DFT results

Y2Hf2N3 [R-3m], isolated O impurity / DFT-r2SCAN / ΔH_sol(O on N site) -6.62 eV / E_sol(O_N) at the solubility limit -0.02 eV / volume change per O atom substituting for N -2.3 Å³
TiTc2N4 [Pnnm], isolated O impurity / DFT-r2SCAN / ΔH_sol(O on N site) -2.68 eV / E_sol(O_N) at the solubility limit 0.33 eV / volume change per O atom substituting for N 1.3 Å³
Ti5N6 [C2/m], dilute O solute / DFT-r2SCAN / ΔH_sol(O on N site) -2.65 eV / E_sol(O_N) at the solubility limit 0.35 eV / volume change per O atom substituting for N 0.4 Å³
Zr15N16 [P-1], isolated O impurity / DFT-r2SCAN / ΔH_sol(O on N site) -3.07 eV / E_sol(O_N) at the solubility limit 1.15 eV / volume change per O atom substituting for N -0.3 Å³
MgSc4N4 [I4/m], dilute O solute / DFT-r2SCAN / ΔH_sol(O on N site) -6.81 eV / E_sol(O_N) at the solubility limit 0.20 eV / volume change per O atom substituting for N -1.0 Å³
Sc3HfN4 [Pm-3m], dilute O solute / DFT-r2SCAN / ΔH_sol(O on N site) -6.56 eV / E_sol(O_N) at the solubility limit -0.33 eV / volume change per O atom substituting for N -0.5 Å³